Calculated properties

Crystal  Symmetry  System  Functional  Remark  Result
monoclinic Ag2NiPbO4  P2/m, #10  -  PBEsol  not the ground state  DOS near EF (about ±0.2 eV) 0.223 states/eV per atom; near-EF spin polarization 79.07 %; largest atomic spin magnetic moment 1.416 Bohr magnetons
triclinic Mg2Y2Rh4SnSi3  P-1, #2  P-1 atomic arrangement with 42% mixed pairs  MACE-MPA-0 (machine-learned potential)  -  E_form -0.84 eV atom⁻¹
hexagonal TaRu2  P6422, #181  -  PBEsol  -  calculated Eg 0.00 eV
hexagonal Y3RhAgPdGa3  P-6, #174  -  v2-sregTM  -  DOS near EF (about ±0.2 eV) 0.806 states/eV per atom